- rhombohedral KAlSbH (space group No. 160): DFT (r2SCAN) static dielectric constant 9